We ran LAK on r2SCAN geometries on a Ga atom (neighbours O at 1.84, 1.85, 1.86 and 1.88 Å; nearest metal Ga at 3.10 Å; 4.0 Å from the defect) at an O vacancy (charge +1; the missing O was bonded to 3 Ga; nearest metals Ga at 1.7 Å, Ga at 1.9 Å, Ga at 2.0 Å, Ga at 3.1 Å and Ga at 3.4 Å) in amorphous Ga2O3 (a-Ga2O3) (remark: not checked against measurements; a learned potential made the glass; the isotropic part lacks core polarization; this form is never the stable one in HSE06) and found that its isotropic ⁶⁹Ga hyperfine interaction A_iso is 115 MHz, its ⁶⁹Ga hyperfine tensor principal component with the smallest absolute value is 112 MHz, its intermediate-magnitude principal component of the gallium-69 hyperfine interaction is 112 MHz and its principal value of A(⁶⁹Ga) with the largest magnitude is 122 MHz. We ran r2SCAN on wz-GaN with a cation-site La concentration of 16.7% (biaxially strained (-1%) (0001) film, single Ga40La8N48 SQS, coherent polarization reversal through the layered hexagonal phase) (remark: not checked against measurements) and found that its polarization reversal barrier is 448.8 meV per formula unit, its energy of the polarization-reversed state with respect to the starting state, for a fixed dopant arrangement is 10.5 meV per formula unit and its ½ΔP on switching, c-axis component is 123.7 μC/cm². We ran ωB97M(2)//PBE0-D3(BJ) on the gas-phase reaction SeH(OtBu) → SeH(OH) + Me2C=CH2 (remark: not checked against measurements) and found that its ΔH‡_298K for a single step is 226.0 kJ/mol. When NO adsorbed on an amorphous Al2O3 surface carrying 7.2 F per nm² (associative (non-dissociative) adsorption at 0.90 nm⁻²) is calculated with r2SCAN+rVV10 (remark: one small patch, and a learned potential made the glass; the surface is metastable, as it has a lower form), the deformation energy of the surface is 0.09 eV, the adsorbate deformation energy is 0.00 eV, the interaction energy of the deformed adsorbate and surface is -0.64 eV, the E_c^nl contribution to E_ads is -0.10 eV, the zero-point vibrational energy difference upon adsorption is 0.04 eV and the highest harmonic wavenumber of the adsorbate is 1992 1/cm.